Simulation summary

formula	space group	functional	calculated direct band gap [eV]
triclinic Cu5Be2I9	P1, No. 1	HSE06	3.57